{"formula": "bare Rh(111) substrate", "case": "ordered monolayer of C6H6O (R-OH → RO* + ½ H2, R = phenyl)", "xc": "optB88-vdW on rev-vdW-DF2 geometries", "remark": "not checked against measurements; a small difference, which magnifies errors; at one density or more, a ring has leant over, and binds through its carbons", "ΔE per added molecule (3.22 → 4.02 molecules/nm², ΔE < 0 favorable) [eV]": -2.4, "ΔE per added molecule (4.02 → 4.60 molecules/nm², ΔE < 0 favorable) [eV]": 2.9}
{"formula": "bare tetragonal SrTiO3(001), TiO2-ended", "case": "ordered monolayer of the thiol C6H6S (R-SH → RS* + H*, R = phenyl, H* on a surface anion)", "xc": "rev-vdW-DF2", "remark": "not checked against measurements; a small difference, which magnifies errors; at one density or more, not every molecule is bonded to the surface; at one density or more, protons moved, so the layer isn't quite the equation's product", "ΔE per added molecule (3.30 → 4.95 molecules/nm², ΔE < 0 favorable) [eV]": -0.7}